Compound; Symmetry; Case; experimental value; Functional; Remark; Calculated smallest direct gap [eV]
ZrS3; P21/m, No. 11; -; smallest direct gap = 2.57 eV (ZrSe3 type, single crystal, E perpendicular to b, optical absorption); r²SCAN+D3(BJ); -; 1.555
SnSi2Ge3; Cmc21; (110) surface, 7.9 Å film, hydrogen-capped; -; DFT-HSE06; -; 2.190
PtSiS; -; thin film exposing the (100) face, t ≈ 9 Å, outermost S atoms replaced with Te; -; N12-SX; -; 0.631
SrSiAs2O8; C2/m, No. 12; -; -; HSEsol; -; 5.595
ordered Hg0.4Zn0.6S0.8Se0.2; I-4m2, No. 119; -; -; DFT-HSE06; -; 1.631
CaPbO3; Pnma; (100) surface, 8.9 Å film; -; HISS; -; 2.239
Mg5CaP4(11-20) slab; P-3m1, No. 164; 4.2 Å thick layer; -; HSE12s; -; 2.006
alpha-MgCl2; R-3m; sheet, 2 layers; bulk MgCl2 (R-3m): band gap = 9.2 eV; GW (G₀W₀@r²SCAN); doubtful; 9.422